Computed values

YZnSi (I41md) by r2SCAN → ε″ (interband, 3 eV) 12, ε″ (interband, 5 eV) 11
Y3ScCu4 (P4/mmm) by r2SCAN → ε″ (interband, 0.5 eV) 63, ε″ (interband, 0.75 eV) 52, ε″ (interband, 1 eV) 31, ε″ (interband, 1.25 eV) 12, ε″ (interband, 1.5 eV) 6.9, ε″ (interband, 2 eV) 6.1
Ba2Ag7Zn (P-4m2) by r2SCAN → ε″ (interband, 0.5 eV) 71, ε″ (interband, 0.75 eV) 47, ε″ (interband, 1 eV) 32, ε″ (interband, 1.25 eV) 23, ε″ (interband, 1.5 eV) 21, ε″ (interband, 2 eV) 15
Ca2IrCu3Sn4 (P-4m2) by r2SCAN → ε″ (interband, 3 eV) 10, ε″ (interband, 5 eV) 7.2
Ni2IrPdAl4 (R-3m) by r2SCAN → ε″ (interband, 3 eV) 10, ε″ (interband, 5 eV) 6.8
Fe2CoGe (P4/mmm) by r2SCAN → ε″ (interband, 0.5 eV) 37, ε″ (interband, 0.75 eV) 31, ε″ (interband, 1 eV) 29, ε″ (interband, 1.25 eV) 28, ε″ (interband, 1.5 eV) 21, ε″ (interband, 2 eV) 16
Hf2Pt9Cu (P4/mmm) by r2SCAN → ε″ (interband, 3 eV) 16, ε″ (interband, 5 eV) 10
Cs3Ag2CaCl9 (P-3m1) by r2SCAN+rVV10 → ε″ (interband, 3 eV) 0.02, ε″ (interband, 5 eV) 0.04
Co3Ir (P-6m2) by r2SCAN → ε″ (interband, 3 eV) 17, ε″ (interband, 5 eV) 5.7
Sr4Pd4Si (P42/n) by r2SCAN → ε″ (interband, 3 eV) 5.8, ε″ (interband, 5 eV) 4.5
NiAs-type AlAs by r2SCAN → ε″ (interband, 3 eV) 16, ε″ (interband, 5 eV) 19
V4MoAl (P4/mmm) by r2SCAN → ε″ (interband, 3 eV) 20, ε″ (interband, 5 eV) 11
Y2PdAu3Ge4 (P-4m2) by r2SCAN → ε″ (interband, 0.5 eV) 58, ε″ (interband, 0.75 eV) 40, ε″ (interband, 1 eV) 23, ε″ (interband, 1.25 eV) 29, ε″ (interband, 1.5 eV) 29, ε″ (interband, 2 eV) 19
Y2ScIn2 (P4/mbm) by r2SCAN → ε″ (interband, 0.5 eV) 62, ε″ (interband, 0.75 eV) 47, ε″ (interband, 1 eV) 46, ε″ (interband, 1.25 eV) 33, ε″ (interband, 1.5 eV) 18, ε″ (interband, 2 eV) 8.6
Ti2TaB6 (P6/mmm) by r2SCAN → ε″ (interband, 0.5 eV) 13, ε″ (interband, 0.75 eV) 20, ε″ (interband, 1 eV) 22, ε″ (interband, 1.25 eV) 20, ε″ (interband, 1.5 eV) 19, ε″ (interband, 2 eV) 18
Ni3Cu (Cmmm) by r2SCAN → ε″ (interband, 3 eV) 10, ε″ (interband, 5 eV) 4.5
CaTi2Rh3 (P4/mmm) by r2SCAN → ε″ (interband, 3 eV) 20, ε″ (interband, 5 eV) 9.6
LaRh4Sn (F-43m) by r2SCAN → ε″ (interband, 0.5 eV) 114, ε″ (interband, 0.75 eV) 58, ε″ (interband, 1 eV) 55, ε″ (interband, 1.25 eV) 42, ε″ (interband, 1.5 eV) 49, ε″ (interband, 2 eV) 26
La6Si2PBr3 (C2/m) by r2SCAN+rVV10 → ε″ (interband, 3 eV) 9.2, ε″ (interband, 5 eV) 4.8
Pt8CuGa2 (C2/m) by r2SCAN → ε″ (interband, 3 eV) 13, ε″ (interband, 5 eV) 6.1
LaMgInSn (Pmmm) by r2SCAN → ε″ (interband, 3 eV) 8.5, ε″ (interband, 5 eV) 7.9
HfZn3 (P63/mmc) by r2SCAN → ε″ (interband, 3 eV) 14, ε″ (interband, 5 eV) 9.6
Mg4CuAu3 (R-3m) by r2SCAN → ε″ (interband, 3 eV) 3.3, ε″ (interband, 5 eV) 2.9
CaNi4Si2 (P42/mnm) by r2SCAN → ε″ (interband, 0.5 eV) 72, ε″ (interband, 0.75 eV) 37, ε″ (interband, 1 eV) 28, ε″ (interband, 1.25 eV) 33, ε″ (interband, 1.5 eV) 31, ε″ (interband, 2 eV) 18